Calculated properties

According to r2SCAN meta-GGA, monoclinic Ru$_2$Ni$_6$SiGe$_3$ (Pm) has a formation energy of -0.3 eV/atom.
According to DFT (PBEsol), KLiRhF6 (P312) has a formation energy of -2.2 eV/atom.
According to DFT (PBEsol), orthorhombic Cr$_5$Co (Cmmm) (remark: doubtful) has a formation energy of 0.1 eV/atom.
According to TM, trigonal LaZrPd$_2$Sb$_2$ (P$\bar{3}$m1) (remark: doubtful: it includes the strain energy of another functional's geometry) has a formation energy of -1.0 eV/atom.
At the DFT (PBEsol) level, hexagonal Ca$_3$Sn (P6$_3$/mmc) shows a formation energy of -0.5 eV/atom.
At the r2SCAN meta-GGA level, In3GaAl2As2P4 (Cm) shows a formation energy of -0.5 eV/atom.
At the SevenNet-0 (machine-learned potential) level, tetragonal Ba$_4$In$_2$O (I4$_1$/amd) (remark: doubtful: it relaxed to a cell whose proportions differ from the given one's by over 8%) shows a formation energy of -1.0 eV/atom.
At the r2SCAN meta-GGA level, Mg5Se3STe (Cm) shows a formation energy of -1.4 eV/atom.
At the DFT-LDA level, rhombohedral trichromium dicarbide (Cr$_3$C$_2$) (R$\bar{3}$c) shows a formation energy of -0.1 eV/atom. In the lab, Cr3C2 (Pnma) shows a formation enthalpy of -87.86 kJ/mol (298 K).
At the PBEsol+D3(BJ) level, triclinic Bi$_2$Sb$_4$Se$_9$ (P$\bar{1}$) (remark: doubtful: it includes the strain energy of another functional's geometry) shows a formation energy of -0.3 eV/atom.
According to DFT-LDA, rhombohedral monostrontium ruthenate (SrRuO$_3$) (R$\bar{3}$m) (remark: doubtful: it includes the strain energy of another functional's geometry) has a formation energy of -2.3 eV/atom.
According to r2SCAN meta-GGA, monoclinic Ge$_2$TeS$_3$ (C2) has a formation energy of -0.3 eV/atom.
At the DFT-LDA level, C-type lanthanum sesquioxide (remark: doubtful: it includes the strain energy of another functional's geometry) shows a formation energy of -3.7 eV/atom. Experimentally, La2O3 (P-3m1) has a formation enthalpy of -1794.1 kJ/mol (298 K).
According to DFT (PBEsol), orthorhombic Ga$_2$In$_4$AsSb$_5$ (Pmm2) has a formation energy of -0.1 eV/atom.
According to HSE06 hybrid DFT, orthorhombic YbCeSe$_3$ (Cmcm) (remark: doubtful: it includes the strain energy of another functional's geometry) has a formation energy of -1.9 eV/atom.
At the PET-OMat-S+D3(BJ) (machine-learned potential) level, monoclinic W$_4$MoS$_7$Se$_3$ (Cm) shows a formation energy of -0.8 eV/atom.